DFT results

crystal, space group, system, method, remark, result
Sc5Ag4Al, P4/mmm, -, r2SCAN+D3(BJ), -, DOS near EF (about ±0.2 eV) 0.642 states/eV per atom
ScIn2Ga2N5, Cm, "Si substituting for In (site 2 of 2), 1 in 6", HSE06 hybrid DFT, -, calculated largest energy gap near the Fermi level 2.307 eV; calculated gap between the highest occupied and lowest unoccupied levels 0.000 eV
(100) Fe5O8 surface, #12, 9.5 Å thick film, r2SCAN meta-GGA, -, electron affinity χ 4.32 eV
Ti2ZrMoSe8, -, "Sb substituting for Se (next to 1 Mo and 2 Ti) in a sheet, 1 in 16", r2SCAN meta-GGA, -, lattice constant a 6.210 angstrom; cell length b 7.232 angstrom; vertical distance between the top and bottom atoms 3.586 angstrom; average nearest-neighbor distance at the 3-coordinate dopant site 2.885 angstrom; relative change in area per atom 0.194 %
Bi3Sb3Se2Te7, #156, "Br replacing Te (Br_Te) (site 7 of 7), 1 of 21 replaced", r2SCAN+D3(BJ), -, ΔE_sub -0.51 eV
ordered MoS0.25SeTe0.75, #8, "neutral Se vacancy (V_Se) (site 2 of 4), 24-atom supercell", r2SCAN meta-GGA, doubtful, net μ_spin per cell 0.125 μB; largest atomic spin magnetic moment 0.163 μB
AuMgPdZn, -, "film with its surfaces parallel to the (110) planes, ~13 Å thick, outermost Au replaced by Ag", DFT (PBEsol), -, DOS near EF (about ±0.2 eV) 0.392 states/eV per atom
NbW4S10, Cm, "sheet, 2 layers", r2SCAN+D3(BJ), -, work function 5.88 eV
Au4PdSr, #187, "Ba replacing Sr (Ba_Sr), 1 of 6 replaced", SG4, -, DOS near EF (about ±0.4 eV) 0.260 states/eV per atom
GaPtSc, #187, "neutral B in an interstitial position (B_i), 36-atom supercell", DFT (PBEsol), -, DOS near EF (about ±0.4 eV) 0.516 states/eV per atom
(311) IrSn2 surface, #225, 9.6 Å thick film, WC, -, DOS near EF (about ±0.2 eV) 0.625 states/eV per atom
beta-vanadia, #11, "Ge replacing O (Ge_O) (site 5 of 5), 1 of 20 replaced", r2SCAN meta-GGA, "doubtful: differences from other cells or methods may come from unequal k-meshes, smearings or other settings", largest atomic spin magnetic moment 0.831 μB
HgSb2, #164, "neutral N in an interstitial position (N_i), 27-atom supercell", r2SCAN meta-GGA, -, greatest distance moved by any host atom 1.255 angstrom
ordered Hf0.5Zr0.5As0.5P0.5, #160, -, DFT (PBEsol), -, softest optical mode frequency at q = 0 (negative if unstable) 144.6 cm^-1
(100) Ga4Y surface, #74, 8.8 Å thick film, HSE06 hybrid DFT, doubtful, DOS near EF (about ±0.2 eV) 0.313 states/eV per atom
(10-10) GaHf2N surface, #194, 11.0 Å thick film, HSE12, -, DOS near EF (about ±0.2 eV) 0.293 states/eV per atom